Calculated properties

According to r2SCAN, averaged at 300 K, InSeI (P3m1) has an avg. mh* of 1.80 m_0. At the r2SCAN meta-GGA level, Ti3PdS6 (P31m, No. 157) shows a density of 3.86 g/cc, an energy relative to competing phases of 40 meV per atom and a cohesive energy per atom of 4.93 eV per atom. According to r2SCAN+rVV10, AgGeBSe4 (I-4, No. 82) has a density of 5.25 g/cc and a cohesive energy per atom of 3.70 eV per atom. At the r2SCAN+rVV10 level, BiPb2In (P4/mmm, No. 123) shows a cell volume per atom of 30.0 A^3/atom. At the Boltzmann equation in PET-MAD, on a structure that the potential relaxed and DFT didn't level, PtSiSb (P21/c) (temperature: 300) shows an orientationally averaged κph at room temperature from the BTE with MLIP force constants of 14.66 W m⁻¹ K⁻¹, a highest principal lattice thermal conductivity at room temperature from the Peierls–Boltzmann equation with a machine-learned force field of 17.83 W m⁻¹ K⁻¹, a min. principal κL (300 K, BTE, MLIP) of 9.54 W m⁻¹ K⁻¹, an anisotropy factor κ_lat(max)/κ_lat(min) at room temperature from the BTE with MLIP force constants of 1.87, an orientation-averaged phonon thermal conductivity at room temperature excluding phonon-isotope scattering (BTE with MLIP force constants) of 14.84 W m⁻¹ K⁻¹ and an average phonon broadening relative to mode frequency at room temperature from the BTE with a machine-learning force field of 0.6 %. At the HSE06+D3 level, HgAgNO3 (Imm2, No. 44) shows a calculated minimum direct energy gap of 2.39 eV, a density of 5.75 g/cc and an energy relative to competing phases of 201 meV per atom. At the r2SCAN+rVV10 level, CsBa2SnS4Cl (I4/mcm) shows a calculated E_gap of 2.71 eV. Experiment gives CsBa2SnS4Cl (α, monoclinic) a band gap of 2.6 eV. At the rev-vdW-DF2 level, Y2GeI2 (R-3m) shows a density of 5.21 g/cc and an energy relative to competing phases of -47 meV per atom. At the r2SCAN+U+rVV10 fit to orders level, Cs2MnVBr6 (Fm-3m) (transition: Curie) shows a mean-field estimate of the Curie point from Jij fitted to spin-configuration energies of 65 K, a Weiss temperature θ from a fit to spin-configuration energies of 58 K, a magnon bandwidth W from a fit to the energies of magnetic configurations of 19 meV and a spin-wave stiffness constant from a fit to the energies of magnetic configurations of 37 meV Å². At the Boltzmann equation in r2SCAN level, zircon-type VLuO4 shows a r2SCAN direction-averaged lattice thermal conductivity κL at room temperature of 6.86 W m⁻¹ K⁻¹. When VLuO4 (I41/amd) is measured, the thermal conductivity is 8 W/(m K) (single crystal, along c, undoped, approximate literature average). At the r2SCAN meta-GGA level, CuC6N4H8 (Fdd2, No. 43) shows a formation enthalpy of -0.01 eV per atom. At the r2SCAN+rVV10 level, InRbS2 (I-42d, No. 122) shows a formation enthalpy of -1.13 eV per atom.